DFT results

With PBEsol ΔSCF on r2SCAN geometries, we obtain for interstitial H next to interstitial H in zinc-blende GaP (space group F-43m) (charge 0, atom: P with 4 Ga at 2.35 to 2.39 Å, 2.8 Å from the defect) (remark: such values missed their lab check, which had only other elements; one k-point can split like atoms by about 0.3 eV) a P 2p core-level shift relative to the perfect crystal of -0.04 eV.
With r2SCAN ΔSCF, we obtain for a N–Si defect pair (NP–SiIn) in zinc blende InP (space group F-43m) (charge +1, atom: P with 1 Si at 2.34 Å and 3 In at 2.61 to 2.66 Å, 2.3 Å from the defect) (remark: such values missed their lab check, which had only other elements; one k-point can split like atoms by about 0.3 eV) a P 2p core-level shift relative to the perfect crystal of 0.58 eV, an initial-state term of ΔE_B(P 2p) (defective minus perfect crystal) of 0.58 eV and a final-state relaxation contribution to the P 2p BE shift from the perfect-lattice value of 0.00 eV.